Simulation summary

## trigonal NaHgRhF₆ [P3̄1c]
r²SCAN results
distance to the next valence band: 0.00 eV

## tetragonal CaMgIn₆ [P4/mmm]
r²SCAN results
remark: metallic, and in good metals electrons carry most of the heat
bulk over shear modulus: 3.82
longitudinal sound speed: 3.05 km/s
transverse sound speed: 1.34 km/s
mean sound speed: 1.52 km/s
Debye temperature: 154 K
minimum lattice thermal conductivity: 0.37 W/(m K)

## tetragonal ZrFe₂Si₂ [I4/mmm]
r²SCAN results
log moment slope with log volume: 0.76
hydrostatic bulk modulus: 160 GPa

## rhombohedral CdMn₂SnO₆ [R3], 119Sn Mössbauer effect
r²SCAN results
isomer shift against CaSnO3 or SnO2 (Sn): 0.29 mm/s
quadrupole splitting (Sn): -0.43 mm/s
field gradient Vzz (Sn): 5.17 ×10²¹ V/m²
field gradient's asymmetry (Sn): 0.00